First-principles data

PBEsol gives a 3-atom Ti cluster on CH₃-terminated Si(111), with one CH₃ per top-layer Si atom (lowest-energy structure found, unreacted with the surface) (remark: the same calculation in r2SCAN+rVV10 missed its lab check; an atom lies within the surface; may include a change of the surface itself; includes the cost of raising sunken adatoms to the surface; rests on an intact structure that is metastable against reacting with the surface) a detachment energy of one atom to an isolated adatom of -1.62 eV.
ωB97M-V//ωB97X-D3(BJ) gives the dissociative (e,2e) reaction of gas-phase ZrCl₃(O₂CH) leading to neutral ZrCl₂(O₂CH) and the Cl⁺ ion (remark: not checked against measurements) a 0 K thermochemical threshold energy of 17.64 eV.
PBEsol gives cubic Fe (No. 229) (tensile loading in the [100] direction, uniaxial stress state) an interatomic distance for the most elongated Fe–Fe neighbor pair under 12.5% tensile strain of 3.137 Å, an interatomic distance for the most elongated Fe–Fe neighbor pair under 15% tensile strain of 3.206 Å, an interatomic distance for the most elongated Fe–Fe neighbor pair under 16.2% tensile strain of 3.241 Å, an interatomic distance for the most elongated Fe–Fe neighbor pair under 17.5% tensile strain of 3.276 Å, an interatomic distance for the most elongated Fe–Fe neighbor pair under 18.6% tensile strain of 3.305 Å and an interatomic distance for the most elongated Fe–Fe neighbor pair under 20% tensile strain of 3.346 Å.
r2SCAN predicts that GaP (F-43m) (in tension along [110], other stresses relaxed) has a volumetric strain at a tensile strain of 15% of 7.3 %, a volumetric strain at a tensile strain of 17.5% of 8.2 %, a volumetric strain at a tensile strain of 20% of 9.1 %, a volumetric strain at a tensile strain of 22.5% of 9.9 %, a volumetric strain at a tensile strain of 25% of 9.9 % and a volumetric strain at a tensile strain of 27.5% of 9.8 %.
scalar-relativistic LDA gives an isolated pair of neutral Na and Cd atoms (lowest electronic state found, classical scattering by the repulsive part of the potential, by centre-of-mass energy) (remark: not checked against measurements) a momentum-transfer cross section at 100 eV of 3.55 Å², a momentum-transfer cross section at 300 eV of 2.10 Å², a momentum-transfer cross section at 1000 eV of 1.03 Å² and a momentum-transfer cross section at 3000 eV of 0.488 Å².
PW6B95-D3(BJ)//ωB97X-D3(BJ) gives the reactant complex of the gas-phase reaction Mo(CO)5 + Si(OH)(CH3)(OSiH3)2 → MoH(OSi(CH3)(OSiH3)2)(CO)5 (singlet; second reactant: a molecular model of a silanol beside a methyl; surface modeled: a low-k organosilicate) (remark: not checked against measurements) a relative enthalpy ΔH at 298 K (isolated reactants taken as zero) of -95.6 kJ/mol.
HSE06 predicts that O-vacancy defect near the interface of an amorphous HfO₂ film on amorphous SiO₂ (2.7 Å from interface 1 in a-HfO₂, coordinated by 3 Hf) (remark: one site in one model) has an integrated spin density in charge state +2 of 0.00 μ_B and a minimum Hf–Hf distance across the vacancy (q = +2) of 3.72 Å.
r2SCAN+rVV10 predicts that the reaction HfCp(NMe2)3 → C11H22HfN3* + H* (by C-H scission; HfCp(NMe2)3 = (cyclopentadienyl)tris(dimethylamido)hafnium) at a full inhibitor layer of (dimethylamino)trimethylsilane (bound by SiMe3(NMe2) → SiC5H14N* + ½ H2; 2.0 per nm²) on clean W(110) surface (1.48 nm² periodic slab model) (remark: not checked against measurements; the inhibitors move aside, over an unknown barrier) has an ETS relative to the separated reactants of 0.55 eV, an activation barrier relative to the adsorbed state of 1.23 eV, a ΔETS, inhibited minus uninhibited surface, each at its best site of 3.76 eV and a reaction energy from the separated reactants to the adsorbed products of -0.44 eV.
transition-state theory on rev-vdW-DF2//r2SCAN+rVV10 predicts that the reaction [C4H10O3P]* + MoO2Cl2 → Cl* + [C4H10O3P]MoO2Cl* at a full inhibitor layer of butylphosphonic acid (bound by BuPO3H2 → PC4H10O3* + ½ H2; 5.4 per nm²) on bare Cu(111) (1.48 nm² cell, gas at 10 Pa) (remark: not checked against measurements; a chelated product may be lower; a higher saddle may lie on the way; from a constrained structure, not a true saddle; the top may be a constrained point on the way into the layer; with estimated vibrations) has a log kb (base 10, backward reaction, s⁻¹) at 400 °C of 1.6.
ωB97M(2) with measured sublimation enthalpies gives the reaction MoO2Br2(g) + 4 BH3(g) → Mo(s) + 2 BH2Br(g) + 2 BH2OH(g) + H2(g) (remark: the same calculation in ωB97M-V missed its lab check) a change in enthalpy on reaction, ΔH, at 298 K of -4.35 eV.
ωB97M-V/SMD//B3LYP-D4 with no outer waters gives aqueous-phase [Pt(OH)₅(H₂O)]− (S = 0 state in an octahedral environment) a HOMO energy of -9.374 eV, a LUMO energy (may be a diffuse state) of 0.712 eV, a ΔE_solv (continuum model) of -351.9 kJ/mol and a dipole moment about the center of mass of 5.71 D.
rev-vdW-DF2//r2SCAN+rVV10 gives the reaction 1/2 Cl2(g) → Cl(surface) on initially bare Pt(110), after adsorbing 18.4 Cl per nm² (0.87 nm² cell) (remark: r2SCAN+rVV10 missed its lab check; a rebuilt layer, which a real surface needn't reach; its electronic state is in doubt; r2SCAN+rVV10's magnetism here may be an artefact) an average ΔE of reaction over the coverage range from zero to the present coverage of -1.09 eV and a mean energy change of the reaction on going from 13.8 nm⁻² to this coverage of -0.62 eV.
detailed balance with unit sticking on optB88-vdW//rev-vdW-DF2 predicts that Rh(CH₂CHCH₂)(CO)₂ adsorption on Si-terminated MnP-type RhSi(011), axes ordered b < a < c (remark: the same calculation in rev-vdW-DF2 missed its lab check on binding energies) has a log10 k_des(200 °C) in s⁻¹ of -8.9, a log10 k_des(300 °C) in s⁻¹ of -4.0 and a log10 k_des(400 °C) in s⁻¹ of -0.5.
DD-r2SCAN gives a pair made of a vacancy and an interstitial fluorine atom in α-Ge (net spin moment: 0 μB for charge +1, 1 μB for charge 0) (remark: the carrier changes its orbital on the way; such barriers missed their lab check, and real ones can be far lower) a Marcus activation energy for electron capture by the defect in charge state +1 of 0.72 eV, a classical barrier to hole trapping by the defect in charge state 0, from configuration-coordinate curves of 0.04 eV and a Marcus barrier for hole capture in charge state 0 of 0.03 eV.
CCSD(T)//ωB97X-D3(BJ) predicts that the CBr₂I + Br⁻ channel of DEA to gaseous CBr₃I (remark: not checked against measurements) has a 0 K thermochemical threshold energy of -1.04 eV.
r2SCAN+rVV10 predicts that an inhibitor layer of (dimethylamino)dimethyl(3,3,3-trifluoropropyl)silane (bound by SiMe2(C2H4CF3)(NMe2) + H* → SiC5H10F3* + C2H7N) on a-SiO₂ with an OH site density of 4.1 sites/nm² (surface cell area 1.45 nm², 0.7 molecules nm⁻²) (remark: one patch of a glass that a learned potential made; the slab has a lower form) has a mean Si–O bond distance between adsorbate and surface of 1.65 Å, an average Bader partial charge of the largest surface-bound fragment of a molecule of 0.87 e and a shift in the slab cell's dipole moment on inhibitor coverage, relative to the uninhibited surface (positive end towards vacuum counted as positive) of 0.06 e Å.